When a t-Hf0.5Zr0.5O2 (112) slab in vacuum (P42/nmc, 8 cation layers) (indexed with a = 3.6 Å, b = 3.6 Å, c = 5.2 Å, Hf and Zr on alternating planes, each surface with 2 × (2 F in place of one O) per 37 Å²) is calculated with r²SCAN+rVV10 (remark: not checked against measurements), the interlayer spacing between cation layers 1 and 2 (numbered from the surface, averaged over both faces) is 1.717 Å, the interlayer spacing between cation layers 2 and 3 (numbered from the surface, averaged over both faces) is 1.918 Å, the interlayer spacing between cation layers 3 and 4 (numbered from the surface, averaged over both faces) is 1.794 Å and the interlayer spacing between cation layers 4 and 5 (numbered from the surface, averaged over both faces) is 1.861 Å. When a slab model of the monoclinic ZrO2 (-111) surface (P21/c, free-standing, 2 cation layers) (44 Å² surface cell, 4 × (one O swapped for 2 F) on each of the top and bottom faces) is calculated with r²SCAN+rVV10 (remark: not checked against measurements; it may have no barrier to the lower form; only metastable), the distance between cation planes 1 and 2, counting from the side with the higher vacuum potential is 3.372 Å. We ran r²SCAN+rVV10 on a free-standing (101) film of 8 cation layers cut from polar orthorhombic (Pca21) HfO2 (polar axis c, with 1 × (O replaced by 2 F) on each face per 36 Å² cell) (remark: not checked against measurements; it may have no barrier to the lower form; only metastable) and found that its interlayer spacing between cation layers 1 and 2 (numbered from the positively polarized surface) is 1.522 Å, its interlayer spacing between cation layers 2 and 3 (numbered from the positively polarized surface) is 1.919 Å, its interlayer spacing between cation layers 3 and 4 (numbered from the positively polarized surface) is 1.803 Å, its interlayer spacing between cation layers 4 and 5 (numbered from the positively polarized surface) is 1.858 Å, its interlayer spacing between cation layers 5 and 6 (numbered from the positively polarized surface) is 1.828 Å and its interlayer spacing between cation layers 6 and 7 (numbered from the positively polarized surface) is 1.924 Å. When a freestanding Ga2O3 membrane with (-201) faces and 6 cation layers, taken from the β polymorph (C2/m) (planes indexed in a 12.2 × 3.0 × 5.8 Å lattice, (2×1) surface mesh, loading of 6 H2O/45 Å² on each face) is calculated with r²SCAN+rVV10 (remark: not checked against measurements), the interlayer spacing between cation layers 1 and 2 (numbered from the surface, averaged over both faces) is 1.817 Å, the interlayer spacing between cation layers 2 and 3 (numbered from the surface, averaged over both faces) is 2.881 Å and the interlayer spacing between cation layers 3 and 4 (numbered from the surface, averaged over both faces) is 1.828 Å. We ran r²SCAN+rVV10 on a freestanding (110)-oriented cubic fluorite CeO2 (Fm-3m) film 9 cation layers thick (zero adsorbate coverage) (remark: not checked against measurements) and found that its interlayer spacing between cation layers 1 and 2 (numbered from the surface, averaged over both faces) is 1.663 Å, its interlayer spacing between cation layers 2 and 3 (numbered from the surface, averaged over both faces) is 2.044 Å, its interlayer spacing between cation layers 3 and 4 (numbered from the surface, averaged over both faces) is 1.872 Å and its interlayer spacing between cation layers 4 and 5 (numbered from the surface, averaged over both faces) is 1.932 Å. When a free-standing wurtzite (P6_3mc) ZnO(0001) slab with 3 cation layers (2×2 cell, with 1 × (O²⁻ added on the positive face and O²⁻ taken off on the negative face) per 36 Å² cell) is calculated with r²SCAN+rVV10 (remark: not checked against measurements), the interlayer spacing between cation layers 1 and 2 (numbered from the positively polarized surface) is 2.600 Å and the interlayer spacing between cation layers 2 and 3 (numbered from the positively polarized surface) is 2.594 Å. We ran r²SCAN+rVV10 on a free-standing (110) film of 4 cation layers cut from rutile (P42/mnm) TiO2 (2×1 cell, with 5 H2O taken up on each face per 38 Å² cell) (remark: not checked against measurements) and found that its interlayer spacing between cation layers 1 and 2 (numbered from the surface, averaged over both faces) is 3.250 Å and its interlayer spacing between cation layers 2 and 3 (numbered from the surface, averaged over both faces) is 3.254 Å. We ran r²SCAN+rVV10 on a free-standing rock-salt (Fm-3m) GaN(100) slab with 9 cation layers (zero adsorbate coverage) (remark: not checked against measurements) and found that its interlayer spacing between cation layers 1 and 2 (numbered from the surface, averaged over both faces) is 2.054 Å, its interlayer spacing between cation layers 2 and 3 (numbered from the surface, averaged over both faces) is 2.118 Å, its interlayer spacing between cation layers 3 and 4 (numbered from the surface, averaged over both faces) is 2.107 Å and its interlayer spacing between cation layers 4 and 5 (numbered from the surface, averaged over both faces) is 2.108 Å. We ran r²SCAN+rVV10 on a free-standing (100) film of 6 cation layers cut from rutile (P42/mnm) SnO2 (2×1 cell, with 2 HCl taken up on each face per 30 Å² cell) (remark: not checked against measurements) and found that its interlayer spacing between cation layers 1 and 2 (numbered from the surface, averaged over both faces) is 2.386 Å, its interlayer spacing between cation layers 2 and 3 (numbered from the surface, averaged over both faces) is 2.379 Å and its interlayer spacing between cation layers 3 and 4 (numbered from the surface, averaged over both faces) is 2.378 Å.